DFT results

crystal  system  method  remark  CQ(⁶⁹Ga) [MHz]  asymmetry parameter η
gallium nitride (GaN)  Be–vacancy defect pair (Be_{Ga}–Vac_{Ga}), charge -1, spin 3/2, about C1 symmetry, nucleus: Ga with 4 N at 1.93 to 1.95 Å, 3.93 Å from the atom with the most spin  HSE06  the sign means little, as η is near 1  -9.32  0.98